{"formula": "PtTe", "sg": "R3̄m", "case": "neutral vacant tellurium site, (0001)-oriented, in-plane biaxial strain of -1%, supercell size 28 atoms", "xc": "GGA-PBEsol", "density of states within about 0.4 eV of the Fermi level [states/eV per atom]": 0.515}
{"formula": "cubic ZrN", "case": "substitutional boron on the nitrogen site, 1 out of 16", "xc": "rVV10", "density of states within about 0.4 eV of the Fermi level [states/eV per atom]": 0.336}
{"formula": "TiMo3S4Se4", "sg": "Pmm2", "case": "neutral Se vacancy (next to 1 Mo and 2 Ti), 24-atom cell", "xc": "r2SCAN+rVV10", "density of states within about 0.4 eV of the Fermi level [states/eV per atom]": 0.174}
{"formula": "WTaS₃Se", "sg": "P3m1", "case": "neutral vacant tungsten site, 24-atom simulation cell", "xc": "r2SCAN+D3(BJ)", "density of states within about 0.4 eV of the Fermi level [states/eV per atom]": 0.573}